formula  symmetry  experimental value  functional  result
A15 Nb3Sn  Pm-3n  density 8.92 g/cm³, a = 5.291 Å (cubic, single crystal, 293 K, X-ray diffraction)  r2SCAN  density 8.853 g/cm³; mean distance to the nearest neighbour 2.730 Å; lattice constant a 5.303 Å; mean distance from the Sn site to its 12 nearest neighbours 2.964 Å
TeCl2  P42/mnm  -  r2SCAN+D3(BJ)  mean electron effective mass 0.65 electron masses